Crystal & System & Method & Remark & Result \\
\hline
Cl at the Σ9 (111)/($\bar{1}$$\bar{1}$5) asymmetric [1$\bar{1}$0] tilt boundary of an fcc Cu bicrystal & Γ = 1/1.00 atoms/nm² & PBEsol & only its sign in r2SCAN was checked against measurements & Δ(2γ_int) per solute atom in the Rice-Wang model, solute in the as-cleaved position (negative = embrittling) -2.22 eV \\
silver substituted for titanium at the (011) twin boundary in C54-structured TiSi$_2$ & area per solute 1.13 nm², axis convention a < b < c & RPBE & not checked against measurements; the fracture surfaces are metastable & Δ(2γ_int) per solute atom in the Rice-Wang model, solute in the as-cleaved position (negative = embrittling) -1.81 eV \\
interstitial O at the coincidence interface of C54 TiSi2(001) with two sheets of graphene & one solute atom per 0.59 nm², matched at 1:4 surface cells, rotated by 0.1°, graphene strained by -2.8% and -3.4%, with a the shortest axis and c the longest & r2SCAN+rVV10 & the same calculation in r2SCAN missed its lab check; an idealized interface, with no sites tried inside the graphene & change in work of separation per solute atom (Rice-Wang model, solute left on the graphene surface, negative for embrittlement) 5.00 eV; change in the work of separation per area (solute on the graphene fracture surface) 1.36 J/m² \\
interstitial H at the coincidence interface of tetragonal MoSi2(110) with two sheets of graphene & 1 solute per 0.71 nm², 4:13 surface-cell coincidence, twist 13.9°, graphene strain 2.1% and 1.8% & r2SCAN+rVV10 & the same calculation in r2SCAN missed its lab check; an idealized interface, with no sites tried inside the graphene & free-surface minus interface segregation energy per solute atom (Rice-Wang, negative = embrittling), with the solute on the MoSi$_2$ fracture surface -0.27 eV; shift in the work of separation per unit interface area due to segregation, for cleavage leaving the solute on MoSi$_2$ -0.06 J/m^2 \\